Computed values

HSE06 run on Co3 Ir1 Te8 (C2/m) finished: theoretical electronic band gap = 0.0 eV
HISS run on Co1 Ge2 (C2/m) finished: theoretical electronic band gap = 0.0 eV; vs experiment: Co1 Ge2 (phase not stated): band gap = 0 eV (metallic, no gap)